{"formula": "As2Hg3In3PSe3", "sg": "Cm, #8", "case": "(010)-plane biaxial strain: +4.5%", "xc": "r²SCAN+D3(BJ)-ATM", "volume per atom [Å^3/atom]": 30}
{"formula": "BiCs2F5O", "sg": "I4mm, #107", "xc": "HLE17", "remark": "doubtful", "hole effective mass (harmonic mean over directions) [m0]": 5.203}
{"formula": "Co3MoRh3Ti", "sg": "P-4m2, #115", "xc": "BLYP", "N(E) within ~0.2 eV of EF [states/eV per atom]": 0.893}
{"formula": "BiLiTe2", "sg": "R-3m, #166", "xc": "DFT (LDA)", "hole effective mass (harmonic mean over directions) [m0]": 0.591, "VRH shear modulus G [GPa]": 22.33, "Young's modulus (Voigt–Reuss–Hill average) [GPa]": 55.90, "single-crystal elastic constant C11 [GPa]": 71.39, "single-crystal elastic constant C12 [GPa]": 21.68}
{"formula": "cubic O2Sn", "sg": "Pa-3, #205", "case": "under +0.75% shear between [110] and [001]", "xc": "DFT (r2SCAN)", "elastic strain energy [meV per atom]": 0.237, "shearing stress [GPa]": 0.917}
{"formula": "Cu2HgIn2S5", "sg": "Cm, #8", "xc": "DFT (r2SCAN)", "S–neighbour distance averaged over the 4 closest atoms [Å]": 2.438}
{"formula": "AgCl3Mg", "sg": "P-31m, #162", "case": "(11-20)-plane biaxial strain: +2.4%", "xc": "DFT (r2SCAN)", "out-of-plane strain normal to (11-20) [%]": -1.566}
{"formula": "AsGa3InP3", "sg": "R3m, #160", "case": "fixed InGa3P3Sb cell", "xc": "hybrid DFT (HSE06)", "calculated Eg [eV]": 1.2}
{"formula": "AsMg2Sb3", "sg": "C2, #5", "xc": "DFT (PBEsol)", "hole effective mass (harmonic mean over directions) [m0]": 0.172, "VRH shear modulus G [GPa]": 13.64, "Young's modulus (Voigt–Reuss–Hill average) [GPa]": 35.90, "maximum zone-centre vibrational frequency of the computational cell [cm-1]": 276.1, "mixing enthalpy with respect to I4122 MgAs2 and I4122 MgSb2 [meV per atom]": 4.008, "VRH Poisson's ratio": 0.316}
{"formula": "CuIn5", "sg": "P4/mmm, #123", "xc": "DFT (r2SCAN)", "volume per atom [Å^3/atom]": 23}
{"formula": "SrZnInAl2", "sg": "Imm2", "case": "on the lattice of SrZnInGa2", "xc": "optB86b-vdW", "N(E) within ~0.2 eV of EF [states/eV per atom]": 0.280}
{"formula": "Cu2S4V", "sg": "P-42m, #111", "xc": "r²SCAN+D3(BJ)", "N(E) within ~0.4 eV of EF [states/eV per atom]": 0.623}
{"formula": "B2Cl3I3", "sg": "P-6, #174", "case": "at p = 1 GPa", "xc": "DD-PBE0", "calculated min. direct gap [eV]": 4.929}
{"formula": "O3PbZr", "sg": "R3c, #161", "xc": "DFT (PBEsol)", "compression modulus [GPa]": 113, "expt.": "O3PbZr (Pbam): bulk modulus = 102 GPa"}
{"formula": "Se4WZn", "sg": "C2/c, #15", "xc": "r²SCAN+rVV10", "remark": "without LO-TO splitting", "maximum zone-center phonon frequency (no LO-TO splitting) [cm-1]": 280}
{"formula": "Cl2F2KV", "sg": "P4/mmm, #123", "xc": "r²SCAN+rVV10", "N(E) within ~0.2 eV of EF [states/eV per atom]": 0.370, "spin polarisation in the vicinity of the Fermi level [%]": 100, "largest on-site spin moment [Bohr magnetons]": 1.857}